Simulation summary

| formula | space group | theory | remark | result |
|---|---|---|---|---|
| Sb3AlN2As2 | P3m1 | TASK | doubtful | directionally averaged hole effective mass (harmonic mean) 1.091 m0 |
| BeZn3TeS3 | Amm2 | DFT-PBEsol | - | V/N 19.9 Å3/atom |
| Zr-Cu-Cd compound ZrCu4Cd | F-43m | r²SCAN-L | - | density of electronic states g(E) within roughly 0.2 eV on either side of the Fermi level 0.250 states/eV per atom |
| palladium nickel boride (PdNi2B) | Cmcm | r²SCAN-L | doubtful: it includes the strain energy of another functional's geometry | formation energy -0.18 eV atom⁻¹ |